Within r²SCAN+rVV10//rev-vdW-DF2, the reaction Ta((CH3)3CN)(N(CH3)2)* → Ta(N(CH3)2)* + (CH3)3CN* on N-terminated ε-TaN(10-11) (remark: this method puts whole depositions too far uphill) is found to have a reaction energy (each species adsorbed separately) of 0.26 eV.
CH₃CH₂C* → CH₃CHC* + H* on the Al-terminated RuAl(100) surface was studied in optB88-vdW//rev-vdW-DF2 (remark: not checked against measurements), where its reaction energy (each species adsorbed separately) equals 0.06 eV.
Within ωB97M-V//ωB97X-D3(BJ), F atom loss from gas-phase AsFCl⁻ to give AsCl⁻ (remark: not checked against measurements) is found to have a dissociation energy at 0 K of 4.54 eV.
Within rev-vdW-DF2, the elementary step SiH₃OC(CH₃)(CHC(CH₃)(O))* → SiH₂OC(CH₃)(CHC(CH₃)(O))* + H* over the Si-terminated NiSi₂(111) slab (remark: not checked against measurements; a lower, chelated state may have been missed) is found to have a reaction energy (each species adsorbed separately) of -0.60 eV.
Within RPBE//rev-vdW-DF2, the reaction NH3* → NH2* + H* on Ir(111) precovered with 5.8 NH per nm² (1.03 nm² cell) (remark: not checked against measurements) is found to have a reaction energy (each species adsorbed separately) of 0.45 eV.
Within scalar-relativistic MP2, an isolated pair of neutral P and K atoms (lowest electronic state found, relative to the separate atoms) (remark: not checked against measurements; less sure, as one determinant describes the pair poorly) is found to have an interaction energy (0.15 Å apart) of 10124.4 eV and an interaction energy (0.2 Å apart) of 5812.5 eV.
Within r²SCAN+rVV10, an inhibitor layer of butanethiol (bound by BuSH + OH* → C4H9S* + H2O) on (0001) facet of wurtzite-type ZnO bearing 5.6 bridging hydroxyl (OH) groups per square nanometer (1.44 nm² supercell, coverage of 0.7 molecules/nm²) is found to have a mean length of the S-Zn bonds to the surface of 2.43 Å, a mean Bader charge of a molecule's largest adsorbed fragment of -0.57 e and a change in the cell's dipole moment from the uninhibited surface (positive if its positive end points outward) of -0.30 e Å.
the gas-phase reaction Sn(vinyl)Cl3 → SnCl3 + vinyl was studied in a collision-limit estimate on ωB97M(2)//PBE0-D3(BJ) (remark: not checked against measurements), where its log10 of an upper bound on the high-pressure rate constant in s⁻¹ (200 °C) equals -16.1, its log10 of an upper bound on the high-pressure rate constant in s⁻¹ (300 °C) equals -9.9 and its log10 of an upper bound on the high-pressure rate constant in s⁻¹ (400 °C) equals -5.6.
(Y, Al) co-substituted perovskite SrTiO₃ (4 Y on Sr sites and 4 Al on Ti sites per 8 formula units) (stress-free P1 structure, one SQS configuration, axes of the pseudocubic cell with a ≤ b ≤ c) was studied in GGA-PBEsol (remark: not checked against measurements), where its lattice constant a equals 3.776 Å, its lattice constant b equals 3.793 Å, its lattice constant c equals 3.803 Å, its volume per formula unit equals 54.47 Å³, its mean bond angle at the anions that join octahedra equals 158.2 degrees and its largest deviation of a cell angle from 90° equals 0.6 degrees.
Within transition-state theory on rev-vdW-DF2//r²SCAN+rVV10, dichlorobis(cyclopentadienyl)hafnium adsorbed on a full inhibitor layer of bis(dimethylamino)dimethylsilane (bound by SiMe2(NMe2)2 + H* → SiC4H12N* + C2H7N; 1.7 per nm²), less one molecule per cell, on amorphous HfO2 with 6.7 OH per nm² (1.19 nm² cell, gas at 10 Pa) (remark: not checked against measurements; one patch of a glass that a learned potential made; with estimated vibrations) is found to have a log10 of the equilibrium fractional coverage by the intact molecule, ignoring reactions (250 °C) of -3.3.
Within ωB97M-V//ωB97X-D3(BJ), dissociative ionization of gaseous MoCl₄Br into MoCl₃Br + Cl⁺ + 2 e⁻ by electron impact (remark: not checked against measurements) is found to have a thermochemical threshold energy at 0 K of 14.67 eV.
Within RPBE + harmonic transition-state theory on rescaled rev-vdW-DF2 geometries and vibrations, O in-diffusion at Si-terminated CoSi₂(111) (O at 2.0 at./nm², from its strongest binding site on the surface to its strongest within 2.58 Å below it) (remark: not checked against measurements; the thin clean slab is slightly more stable with its upper planes slid) is found to have a log10 of the rate constant in s⁻¹ (200 °C) of -10.8, a log10 of the rate constant in s⁻¹ (300 °C) of -6.7 and a log10 of the rate constant in s⁻¹ (400 °C) of -3.8.